Simulation summary

At the PBEsol level, a substitutional Au impurity at the Pd site (site 1 of 4) in LaHf$_2$Pd$_9$ in P4/mmm (1/18 substitution) shows a near-Fermi-level density of states (DOS, window half-width ≈ 0.4 eV) of 0.097 states/eV per atom.
At the B3PW91 level, a substitutional Sc impurity at the In site in ordered In$_{0.25}$Al$_{0.75}$N in Cmmm (1/4 substitution) shows a calculated widest gap in the density of states around E$_F$ of 4.846 eV and a calculated E$_{LUMO}$ − E$_{HOMO}$ of 4.846 eV.
At the DD-RSH-CAM level, In substituting for Si (site 1 of 3) in SnSi7C8 in Fmm2 (1 in 14) shows a calculated E$_{LUMO}$ − E$_{HOMO}$ of 0.000 eV.
According to r2SCAN+D3(BJ), Ta3NbS8 in Imm2 has an enthalpy of formation of -1.27 eV/atom.
At the sX-LDA level, SnSi4 in Imm2 shows a calculated energy gap of 0.46 eV.
At the BLYP level, a substitutional La impurity at the Zr site in AlB2-type ZrB$_2$ (1/8 substitution) shows a near-Fermi-level density of states (DOS, window half-width ≈ 0.4 eV) of 0.132 states/eV per atom.
According to r2SCAN+D3(BJ), a substitutional In impurity at the Al site in NaMg$_2$AlS$_4$ in I-42m (1/8 substitution) has a ΔE$_{sub}$ of 1.53 eV.
According to PET-OMAD-S (machine-learned potential), SrY$_3$In$_2$ in Pmc2$_1$ has a compression modulus of 40 GPa.